Formula	System	Functional	Remark	Result
Se-substituted 3C-SiC (F-43m) at a doping level of 1.5×10²¹ atoms/cm³ (3.12% of Si lattice positions)	periodic doping, neutral charge state, lattice vectors held at pristine r2SCAN values, -43m symmetry at the dopant, SOC off	LAK on r2SCAN geometries	not checked against measurements; another form is close in energy, and other methods may prefer it; the mass is rough, as the band is strongly mixed	band velocity at E_F normalised to the undoped value after correction for band folding by the dopant array 0.76
P-doped ZnSe (F-43m, 6.25% of Se sites substituted, 1.4×10²¹ cm⁻³)	non-SOC calculation, ordered array of neutral impurities, host at its undoped r2SCAN lattice constants	LAK on r2SCAN geometries	not checked against measurements; the mass is rough, as the band is strongly mixed	band velocity at E_F normalised to the undoped value after correction for band folding by the dopant array 1.01
rutile GeO2 (P42/mnm) with W on 2.08% of the Ge sites (7.5×10²⁰ cm⁻³)	periodic array of neutral dopants, at the undoped r2SCAN lattice, site symmetry mmm, no spin-orbit coupling	TASK on r2SCAN geometries	not checked against measurements; another form is close in energy, and other methods may prefer it	conduction band velocity normalized to the undoped band's at the level one electron per dopant would reach (corrected for the dopant array's band folding) 0.98; spectral weight of the unfolded conduction band at the hypothetical E_F for n = N_dopant 97 %; proportion of conduction-band wavefunction weight on W sites at E_F assuming one electron per dopant 0.3 %; projected weight of the undoped conduction band on the atom to be replaced, at the level one electron per dopant would reach 1.2 %
heavily doped InSb (F-43m) with 3.12% substitution of In by Ga ([Ga] = 4.5×10²⁰ cm⁻³)	periodic impurity array (q = 0), undoped r2SCAN+rVV10 latt. params., w/o SOC	TASK on r2SCAN geometries	not checked against measurements	conduction band velocity normalized to the undoped band's at the level one electron per dopant would reach (corrected for the dopant array's band folding) 1.01; spectral weight of the unfolded conduction band at the hypothetical E_F for n = N_dopant 99 %; proportion of conduction-band wavefunction weight on Ga sites at E_F assuming one electron per dopant 3.2 %; projected weight of the undoped conduction band on the atom to be replaced, at the level one electron per dopant would reach 1.5 %